Calculated properties

GeRuSr (P4/nmm, tetragonal) by r2SCAN+rVV10 -> intraband plasma frequency 1.31 eV, root-mean-square Fermi velocity 2.53 ×10⁵ m/s, product of resistivity and mean free path 75.4 ×10⁻¹⁶ Ω m², minimum plasma frequency 0.75 eV, largest intraband plasma frequency 1.51 eV, resistivity scaling figure of merit ρλ for the best axis 58.0 ×10⁻¹⁶ Ω m²
CCr2Rh (R3m, rhombohedral) by r2SCAN -> intraband plasma frequency 3.47 eV, root-mean-square Fermi velocity 2.46 ×10⁵ m/s, product of resistivity and mean free path 10.9 ×10⁻¹⁶ Ω m², minimum plasma frequency 2.38 eV, largest intraband plasma frequency 3.91 eV, resistivity scaling figure of merit ρλ for the best axis 9.02 ×10⁻¹⁶ Ω m²